First-principles data

We ran DD-PBE0 on HSE06 geometries on the zinc interstitial (Zn_i) in c-Si (charge +1, spin 1/2, about Td symmetry, nucleus: Si with 4 Si at 2.35 to 2.36 Å, 4.83 Å from the atom with the most spin, mean of 4 alike) (remark: probably depends on the cell's size) and found that its spin-up minus spin-down electron count in the atom's Voronoi cell is 0.043 electrons.

When molybdenum substituting for hafnium (Mo_Hf) in monoclinic HfO2 (No. 14) (charge -1, spin 3/2, about C1 symmetry, nucleus: Hf with 7 O at 2.05 to 2.24 Å, 3.16 Å from the atom with the most spin) is calculated with DD-PBE0 on HSE06 geometries, the spin-up minus spin-down electron count in the atom's Voronoi cell is 0.003 electrons.

We ran r²SCAN on HSE06 geometries on O on C's site next to O on C's site in 4H-SiC (P63mc) (4H polytype, charge -1, spin 1/2, on the hexagonal site of C and the hexagonal site of C, about C1 symmetry, nucleus: Si with 3 C at 1.90 to 1.95 Å, 2.98 Å from the atom with the most spin) and found that its spin-up minus spin-down electron count in the atom's Voronoi cell is 0.112 electrons.